DFT results

| Formula | Case | Functional | Remark | ¹⁴N A-tensor eigenvalue of smallest magnitude [MHz] | ¹⁴N HFC principal value A$_{ii}$ (second largest in magnitude) [MHz] | Principal ¹⁴N hyperfine coupling constant of largest magnitude [MHz] | Core-polarization contribution to the ¹⁴N isotropic hyperfine coupling constant [MHz] |
|---|---|---|---|---|---|---|---|
| w-AlN | Ge-Li pair (Ge$_{\mathrm{Al}}$–Li$_{\mathrm{Al}}$), charge +1, spin 1, about C1 symmetry, nucleus: N with 3 Al at 1.89 to 1.90 Å and 1 Li at 2.30 Å, 3.45 Å from the atom with the most spin | hybrid DFT (HSE06) | the ground state is unsure | -6.58 | -7.00 | 44.5 | -17.0 |
| h-BN | Be-Be pair (Be$_{\mathrm{B}}$–Be$_{\mathrm{B}}$), at the measured lattice, charge +1, spin 3/2, about C1 symmetry, nucleus: N with 2 B at 1.45 Å and 1 Be at 1.66 Å, 2.68 Å from the atom with the most spin | hybrid DFT (HSE06) | - | 0.51 | -0.60 | 22.9 | -8.17 |